First-principles data

ZrCl4(s), structural motif: chains, space group: P2/c, formula units per primitive cell: 2 | r2SCAN+rVV10//rev-vdW-DF2 (remark: the same calculation in rev-vdW-DF2 missed its lab check on differences between like compounds; melting and decomposition are ignored) | log10 of the vapor pressure in Pa at 25 °C -3.7 | log10 of the vapor pressure in Pa at 75 °C -1.0 | log10 of the vapor pressure in Pa at 125 °C 0.9 | log10 of the vapor pressure in Pa at 175 °C 2.4 | T_sub at a vapor pressure of 1 Torr 437 K
Si(100)-(2×1), with one OH and one H on each dimer, and every OH on the same side of the row, adsorbed product of the step O-H* + O-Hf(NEtMe)3* → (O)2Hf(NEtMe)2* + HNEtMe (earlier: Hf(NEtMe)4 binds at O-H and loses NEtMe as HNEtMe), coverage 0.85 per nm² | r2SCAN on r2SCAN+rVV10 geometries (remark: the product may have lower forms) | adsorbate-induced VL shift vs. the surface before adsorption -0.35 eV
bare ruthenium(0001), pentakis(dimethylamido)tantalum adsorbed, A = 1.01 nm² per cell | r2SCAN+rVV10 | shortest distance from the molecule's Ta to the surface's Ru 2.73 Å | shortest distance from the molecule's N to the surface's Ru 2.18 Å | shortest distance from the molecule's C to the surface's Ru 2.44 Å | largest Ta-N bond stretch on adsorption 14 % | net Bader charge of the adsorbed molecule -0.25 e
a (100) superlattice of rutile TiO2 and SnO2, 2 and 2 cation planes in turn, stress-free, space group Pc, the ideal rutile cell's axes | PBEsol (remark: the same calculation in r2SCAN+rVV10 missed its lab check; the cell is polar, so this may be a frozen ferroelectric's response; undoped rutile TiO2 comes out much too soft) | polar soft-mode frequency ω_SM along a 216 cm^-1 | frequency of the soft mode polarized along b 206 cm^-1 | soft-mode frequency (E ∥ c) 114 cm^-1 | fraction of the a-axis ionic permittivity due to the soft mode 0.18 | b-axis soft-mode contribution normalized to the b-axis ionic dielectric constant 0.13 | soft-mode share of the c-axis lattice permittivity 0.13
atomic H on the Rh(100) surface, 1.7 H atoms/nm², most stable site | rev-vdW-DF2 | z(H) − z(top atoms of clean surface) 1.16 Å | shortest H–Rh distance 1.77 Å | atoms-in-molecules (AIM) charge of hydrogen -0.14 e
clean (110) surface of molybdenum, O atom (bonded to H and C, and to Mo of the surface) of intact adsorbed MeOH, adsorbed at an areal density of 0.89/nm² | PBEsol ΔSCF on r2SCAN+rVV10 geometries (remark: at best metastable, as a reacted form is lower) | O 1s core-level binding energy relative to E_F (calibrated against one experimental peak) 533.49 eV
CO2 on Ni-terminated δ-Ni2Si(100), indexed with b < a < c | rev-vdW-DF2 | nearest surface Ni distance from adsorbate O 2.02 Å | nearest surface Ni distance from adsorbate C 1.91 Å | longest O-C bond length in the adsorbate 1.24 Å
amorphous InGaZnO4 (cooled at 3 K/ps), nearest metal to an H on metal at an O vacancy holding one H (charge -1; with two electrons trapped on metals) | LAK ΔSCF on r2SCAN geometries (remark: not checked against measurements; a learned potential made the glass; most sites may ionize in a larger cell; most sites are probably less stable than at charge +1) | In 3d ΔBE spread (1σ over the 5 selected sites that are In) 0.31 eV
P_Si substitutional defect at the (114) symmetric [1-10]-tilt grain boundary in C11b MoSi2, areal solute density 1/0.81 nm⁻² | RPBE (remark: not checked against measurements) | E_seg,min (from a substitutional site in bulk MoSi2, negative if bound) -0.39 eV
gaseous Ru(iPr-amd)2(CO)2, iPr-amd: N,N'-diisopropylacetamidinato | PBE0-D3(BJ) | smallest Ru-N interatomic distance, central atom to ligand 2.091 Å | longest Ru–N coordination distance at the Ru center 2.142 Å | interatomic distance between the central ruthenium atom and the carbon atom of the ligand 1.853 Å | central Ru atomic charge from intrinsic atomic orbitals 0.81 e | Q_Bader of the central Ru 1.22 e
bare Cu(111), surface Cu atom (bonded to 9 Cu, and to Cl of the adsorbate; level with the adsorbate-free surface's top heavy atom; one of 6 alike) beside the adsorbed product of the step MoOCl4 → MoOCl3* + Cl*, coverage 1.14 per nm² | PBEsol ΔSCF on r2SCAN+rVV10 geometries (remark: its lab check passed, but had no case like this; may be in another magnetic state; the product may have lower forms) | Cu 2p3/2 core-level binding energy relative to E_F (calibrated against one experimental peak) 932.59 eV | Cu 2p3/2 CLS relative to the substrate component -0.22 eV
amorphous In-Zn oxide (In:Zn = 1:5), In atom (bonded to 5 O; 2.32 Å from the defect) at an O vacancy (charge +2; the missing O was bonded to 3 In; nearest metals In at 2.1 Å, In at 2.3 Å, In at 2.9 Å, Zn at 2.9 Å and Zn at 3.1 Å) | r2SCAN (remark: such values missed their lab check, which had only other elements; a learned potential made the glass; includes a lasting rearrangement of the glass) | C_Q(¹¹⁵In) -238 MHz | quadrupolar asymmetry 0.66
a-In-Ga-O (cation ratio In:Ga = 3:1), In atom (bonded to 5 O; 3.92 Å from the defect) at an O vacancy (charge 0; the missing O was bonded to 2 In and 2 Ga; nearest metals Ga at 1.8 Å, In at 1.9 Å, Ga at 2.2 Å, In at 2.7 Å and Ga at 3.3 Å) | r2SCAN (remark: such values missed their lab check, which had only other elements; a learned potential made the glass; it may ionize in a larger cell) | C_Q(¹¹⁵In) -205 MHz | quadrupolar asymmetry 0.89
α-AlF3(01-12) at its fivefold-coordinated site, reaction Al* + 3 F* + NH3(g) → Al vacancy + AlF2(NH2)(g) + HF(g) at a top Al atom (originally bonded to 5 F), surface area of 1.92 nm² per cell | HSE06-D3(BJ)//r2SCAN+rVV10 (remark: r2SCAN+rVV10 missed its lab check on which materials etch) | overall energy of reaction per atom etched 6.03 eV
dissociation of adsorbed AlH2(N(CH3)2) into adsorbed AlH2 and adsorbed N(CH3)2 on Al/Ir-terminated IrAl(110) | RPBE//rev-vdW-DF2 (remark: a bond is so stretched that an adsorbate may be little more than its pieces) | activation energy (E_a) relative to the adsorbed reactant state 1.50 eV
RhAl in Pm-3m, (111) surface, outer planes as cut: Al/Rh/Al/Rh at depths of 0.0/0.9/1.7/2.6 Å | RPBE//rev-vdW-DF2 (remark: not checked against measurements) | specific surface energy (at mid-range chemical potentials) 1.9 J/m^2
the Σ25 (534)[11-2] symmetric tilt grain boundary in bcc Ta | PBEsol (remark: the same calculation in r2SCAN missed its lab check) | grain-boundary energy, γ_GB 1.296 J/m^2
SiF2I* → SiF2* + I* step on the Si-terminated IrSi(011) slab (axes b < a < c) | optB88-vdW//rev-vdW-DF2 (remark: not checked against measurements) | reaction energy at infinite separation of the adsorbed species -0.51 eV
α-aluminium oxide in R-3c, H–Si defect pair (H_i–Si_Al), charge +1, spin 1/2, about C1 symmetry, nucleus: Al with 6 O at 1.87 to 2.00 Å and 1 H at 1.91 Å, 1.91 Å from the atom with the most spin | PBEsol on HSE06 geometries (remark: this charge is never the stable one) | aluminum-27 nuclear quadrupole coupling eQV_zz/h -1.18 MHz | atomic spin population (Voronoi partitioning) 0.009 electrons
vanadium disilicide (VSi2) in P6222, free-standing 0.65 nm diameter [2-1-10] nanowire, 12-atom V4Si8 repeat unit | r2SCAN (remark: partly reconstructed from the ideal cut; magnetic here, unlike the bulk, perhaps spuriously; functionals differ widely on its moments) | electronic density of states at the Fermi energy, N(E_F) 0.221 states/(eV atom)
the gas-phase reaction TiCp(NMe2)3 + H2 → TiCpH(NMe2)2 + HNMe2 | transition-state theory on ωB97M(2)//PBE0-D3(BJ) (remark: not checked against measurements) | base-10 logarithm of the per-molecule reaction rate in s⁻¹ at 200 °C and p(co-reactant) = 100 Pa -10.9 | base-10 logarithm of the per-molecule reaction rate in s⁻¹ at 300 °C and p(co-reactant) = 100 Pa -8.4 | base-10 logarithm of the per-molecule reaction rate in s⁻¹ at 400 °C and p(co-reactant) = 100 Pa -6.7
4H-carborundum in P63mc, Rh interstitial (Rh_i), spin-polarized, total moment 1 μB at charge state +2 and 2 μB at charge state +1 | HISS + one-dimensional multiphonon theory with HSE06 coupling (remark: the spin is unsure; the carrier changes its orbital on the way; from an extrapolated curve; such values missed their lab check badly, and real capture can be far faster) | direct MPE hole capture cross section at 300 K (initial charge +1) 2.3e-20 cm²
two-atom system of uncharged Ni and Tl in free space, lowest-energy electronic solution found, vs. two non-interacting atoms | scalar-relativistic PBE0 (remark: not checked against measurements; lacks spin-orbit coupling, which matters here) | potential energy of interaction with the atoms 1 Å apart 185.6 eV | potential energy of interaction with the atoms 1.1 Å apart 118.9 eV | potential energy of interaction with the atoms 1.2 Å apart 76.42 eV | potential energy of interaction with the atoms 1.3 Å apart 48.78 eV | potential energy of interaction with the atoms 1.4 Å apart 31.11 eV | potential energy of interaction with the atoms 1.5 Å apart 19.40 eV
EtCOOH adsorbed on bare monoclinic WO3(001), intact molecule, surface coverage 0.92 nm^-2 | ωB97M-V//r2SCAN+rVV10 | electronic adsorption energy ΔE_ads, exothermic negative -1.47 eV
dimolybdenum nitride (Mo2N) in I41/amd, substitutional Si on the Mo site (Si_Mo) | optB86b-vdW on r2SCAN geometries (remark: not checked against measurements; the host's order may not be its lowest; the perfect host can distort, which makes this less sure; may not be converged with the cell's size) | defect formation energy of dissolved Si, chemical potentials fixed by bulk Si and bulk Mo 0.55 eV
monoclinic ZrO2 in P21/c, Al on Zr's site, charge 0, spin 1/2, about C1 symmetry, nucleus: Zr with 7 O at 2.04 to 2.30 Å, 4.77 Å from the atom with the most spin | PBEsol on HSE06 geometries (remark: a lower, rearranged state exists; the isotropic part lacks core polarization) | axial hyperfine parameter b of ⁹¹Zr (defined by A∥ = a + 2b) -0.56 MHz
gaseous RhCl(CO)2, name: dicarbonylchlororhodium | CCSD(T)//ωB97X-D3(BJ) (remark: not checked against measurements) | vertical ionization energy 9.64 eV | adiabatic ionization energy 9.42 eV | vertical electron affinity (VEA) 1.79 eV | adiabatic EA 2.30 eV | negative-ion vertical detachment energy 2.78 eV
clean (10-10) face of Al0.25Ga0.75N, reaction NH3(g) → NH2* + H* (dissociative adsorption; NH2 goes to the Ga atom and H to the N atom) at two bonded surface atoms (bare Ga and bare N), A = 1.29 nm² per surface cell | RPBE//r2SCAN+rVV10 (remark: not checked against measurements; one random arrangement of the alloy; the adsorbed state is at another site) | E_ads before reaction (negative = bound) -1.41 eV
bare (111) facet of Cu2O, ligand transfer O* + Hacac → O-H* + acac*, which hands acac to a top Cu atom (originally bonded to 1 O), surface area of 1.24 nm² per cell | rev-vdW-DF2//r2SCAN+rVV10 (remark: not checked against measurements) | barrier height measured from the adsorbed state 0.07 eV | transition-state energy vs. reactants at infinite separation -1.18 eV | reverse barrier -0.01 eV
anatase TiO2:In (2 In replacing Ti, 1 O vacancy, 8-formula-unit cell), lowest-energy configuration found, relaxed to zero stress, space group P1, parent anatase axes with a ≤ b, single domain at 0 K and constant strain | PBEsol (remark: the same calculation in r2SCAN+rVV10 missed its lab check; the anatase cell is probably only metastable; the anatase cell is partly reconstructed) | large-signal permittivity along b over ±1 MV/cm 26.1 | induced polarization along b at 1 MV/cm (stiffer sense) 2.18 μC/cm2 | stored energy density at 1 MV/cm along the b axis for the stiffer field polarity 1.07 J/cm³ | field-induced polarization at 1 MV/cm along b in the softer sense 2.26 μC/cm2 | W_st (1 MV/cm, E ∥ b, softer sense) 1.13 J/cm³
PdScSi in Pnma, r2SCAN-relaxed structure, b < a < c | PBEsol | specific Sharvin conductance, (001) plane 0.300 ×10¹⁵ S/m² | specific Sharvin conductance, (100) plane 0.318 ×10¹⁵ S/m² | specific Sharvin conductance, (010) plane 0.607 ×10¹⁵ S/m² | specific Sharvin conductance, (110) plane 0.533 ×10¹⁵ S/m² | specific Sharvin conductance, (101) plane 0.327 ×10¹⁵ S/m² | specific Sharvin conductance, (011) plane 0.554 ×10¹⁵ S/m²
ruthenium monoaluminide (RuAl) in Pm-3m, Ni on Ru's site at the top of the slip by [001] on (110) | r2SCAN (remark: this method probably overstates the magnetism) | μ(Ni) at the nearest site to the fault plane 0.05 Bohr magnetons | magnetic moment of Ni far from the fault 0.01 Bohr magnetons